Calculated properties

Crystal; Space group; Case; Functional; Remark; Theoretical energy band gap [eV]
orthorhombic Ni₅Co₇; Pmm2; -; HSE06; doubtful: the cell isn't fully relaxed; 0.00
monoclinic PbCs₂Br₄; C2/m; -; HSE06; -; 3.73
Ba4TiRuO8; Cmmm; -1% uniaxial strain along [010]; HSE06; -; 1.75
orthorhombic Pb₂CaSrSe₄; Imma; -; r2SCAN; -; 2.25
rhombohedral GaZnAsS; R3m; -; WC; -; 0.79
Cd4Mn6TeS3Se6; Pm; spins alternating (010) planes; HSE06; -; 1.69
orthorhombic ZnV₅C₂; Immm; -; HSE06; -; 0.00
tetragonal RhRb₅SeO₂; P4/mmm; -; HSE06; -; 2.49
MoRuIrO6; P-3m1; at 6 GPa; HSE06; -; 0.00
tetragonal Nb₆Ta; I4/mmm; +2.4% biaxial strain in the (001) plane, other dimensions held; r2SCAN+rVV10; -; 0.00
Ti2Cu3; Cmcm; +4.5% shear strain between [001] and [100]; PBEsol+DMFT; -; 0.00
WMoS2Te2; R3m; -; HSE06+D3(BJ); -; 0.60
C6H18Si2Po; C2/c; -; rVV10; -; 2.98
triclinic C₄H₈N₁₀O₈; P-1; -1.5% biaxial strain in the (001) plane; r2SCAN; -; 2.83
orthorhombic PdTl₂F₃Cl; Amm2; -; PBEsol; -; 1.06
rhombohedral CrAs₂Se₆; R3; on the lattice of CrP2Se6; r2SCAN+rVV10; -; 0.00